Calculated properties

r2SCAN predicts that AgRhIrO6 (P-31c) has a sizes of spin moments (with spin-orbit coupling, Rh) of 0.40 μB and a sizes of spin moments (with spin-orbit coupling, Ir) of 0.48 μB. r2SCAN+rVV10 gives orthorhombic Fr2HfS3 (Cmcm, no. 63) an electron mass (along c) of 0.29 m_e, an electron mass (along a) of 4.7 m_e and an electron mass (along b) of 22 m_e. HSE06 predicts that triclinic Li2MnCrF6 (P1, no. 1) has a theoretical band gap of 3.99 eV. r2SCAN shifted to the HSE06 gap gives monoclinic AgInO(SeO4) (C2/c, no. 15) a theoretical onset above band gap of 0.61 eV, an onset of direct absorption at 10 per μm of 4.72 eV, a direct absorption at 589 nm of 0.00 per μm and an efficiency of an ideal solar cell 0.5 μm thick by direct absorption of 6.4 %. r2SCAN+rVV10 predicts that monoclinic Rb3NdTb2Se6 (C2/m, no. 12) has a distance to the next valence band of 0.00 eV. r2SCAN gives orthorhombic Y2Pt3Zn (Fmmm, no. 69) a field gradient Vzz (Zn) of 11.3 ×10²¹ V/m², a field gradient's asymmetry (Zn) of 0.30, a quadrupole coupling size (Zn) of 33.3 MHz and a highest NQR line (Zn) of 9.82 MHz. r2SCAN+rVV10 predicts that triclinic C6H7N5O4S (P-1, no. 2) has an electron mass (at 5° from b) of 4.4 m_e, an electron mass (at 5° from the normal to the bc plane) of 14 m_e and an electron mass (at 11° from the normal to the ab plane) of 47 m_e. r2SCAN+rVV10 gives orthorhombic La4NiTe3 (Cmmm, no. 65) a resistivity times mean free path along worst axis of 66.8 ×10⁻¹⁶ Ω m².